Simulation summary

MgZn2S3 (P3m1); PBEsol+D3(BJ); reciprocal of the direction-averaged inverse hole effective mass: 0.422 m₀
AgSrAsS3 (Cc); PBE (remark: doubtful); reciprocal of the direction-averaged inverse hole effective mass: 2.137 m₀